First-principles data

| formula | space group | system | observed | functional | remark | result |
|---|---|---|---|---|---|---|
| thortveitite (Sc2Si2O7) | C2/m | (110) surface, 15.2 Å film | - | HSE06 hybrid DFT | - | electron affinity 2.25 eV |
| zinc-blende SnC | F-43m | - | - | GGA-PBEsol | - | lattice constant a 5.034 Å; density 6.806 g/cm³; mean distance to the nearest neighbour 2.180 Å; mean distance from Sn to its 4 nearest neighbours 2.180 Å |
| Hf2S2SeTe | P3m1, #156 | - | - | rev-vdW-DF2 | - | density of states within about 0.4 eV of the Fermi level 0.187 states/eV per atom |
| Fe4GeSi3 | R3, #146 | neutral Fe-on-Si antisite (FeSi), 32-atom cell, from the pure elements | - | r2SCAN+rVV10 | doubtful: it includes the strain energy of another functional's geometry | formation energy 0.41 eV |
| HfCoNiSi2 | I-4m2 | (100) surface, 7.5 Å film | - | GGA-PBE | - | surface energy 2.29 J/m² |
| face-centered cubic Co | - | (110) surface, 7.5 Å film | Co (Fm-3m): mean surface energy 2.282 J/m² (high temperature, near melting point) | MEAM (force field) | - | surface energy 2.08 J/m² |
| indium gallium aluminum arsenide InGaAlAs3 | Cm, #8 | neutral In-on-Al antisite (InAl) (site 2 of 2), 36-atom cell, from the pure elements | - | PET-OMat-S (machine-learned potential) | - | formation energy 0.58 eV |
| lithium niobium fluoride LiNbF6 | R-3, #148 | neutral Cu interstitial (Cu_i), under -2% of biaxial strain in the (0001) plane ({111} on the underlying cubic axes), 32-atom cell | - | GGA-PBE | - | net spin moment of the cell 1 μB; largest spin moment on one atom 0.215 μB |
| lanthanum nickel silicide LaNiSi2 | Cmcm, #63 | - | - | GGA-PBEsol | - | density of states within about 0.2 eV of the Fermi level 0.432 states/eV per atom |
| WTi3C4 | R-3m | Hf substituting for Ti (site 2 of 2), 1 in 12 | - | PET-OMAD-S (machine-learned potential) | - | substitution energy 0.17 eV |
| Co-Pd-Ni compound CoPd3Ni2 | C2/m, #12 | (100) surface, 6.4 Å film | - | DFT-LDA | - | net magnetic moment 0.74 μB per atom |
| B2 HgMn | - | neutral Hg-on-Mn antisite (HgMn), 32-atom cell, Mn-rich | - | MACE-MPA-0 (machine-learned potential) | - | formation energy -0.29 eV |
| barium calcium gallium oxide BaCaGa4O8 | Imm2, #44 | neutral Ga monovacancy (VGa), 28-atom cell, from the pure elements | - | GGA-PBEsol | - | formation energy 9.67 eV |
| zirconium titanium nitride Zr2TiN3 | P2/m, #10 | - | - | PET-OMAD-S (machine-learned potential) | - | bulk modulus 245 GPa |
| hafnium zirconium chromium nitride HfZrCrN3 | P3m1, #156 | neutral N monovacancy (VN) (next to 3 Cr and 3 Hf), 36-atom cell, from the pure elements | - | GGA-PBE | - | formation energy 1.98 eV |
| tetragonal BCr | - | (110) surface, 4.1 Å film | - | r2SCAN+rVV10 | doubtful: it includes the strain energy of another functional's geometry | surface energy 3.34 J/m² |
| NbSi2C3 | P3m1 | (11-20) surface, 9.4 Å film | - | DFT-LDA | - | density of states within about 0.2 eV of the Fermi level 0.275 states/eV per atom |
| BrGaS | Pmmn, #59 | - | - | DFT-LDA | - | calculated band gap 1.27 eV |
| GeSiO4 | P21 | (100) surface, 4.3 Å film | - | DFT-LDA | - | calculated band gap 4.22 eV |
| CNNbV | P3m1, #156 | (11-20) surface, 5.8 Å film | - | GGA-PBEsol | - | mean distance to the nearest neighbour 1.984 Å; distance between the film's outermost nuclei 4.320 Å; shortest distance between two atoms 1.879 Å |
| sodium copper titanium sulfide Na2CuTiS4 | P-6m2, #187 | neutral Cu monovacancy (VCu), 32-atom cell | - | vdW-DF-cx | - | density of states within about 0.4 eV of the Fermi level 0.621 states/eV per atom |
| ZrMoN2 | P-6m2 | (11-20) surface, 3.7 Å film | - | revPBE | - | work function 2.59 eV |
| gallium sulfide GaS | R-3m, #166 | sheet, 3 layers | - | rev-vdW-DF2 | - | electron affinity 4.21 eV |
| NaCl-type AsLa | - | (110) surface, 19.7 Å film | - | GGA-PBEsol | doubtful: it includes the strain energy of another functional's geometry | surface energy 1.21 J/m² |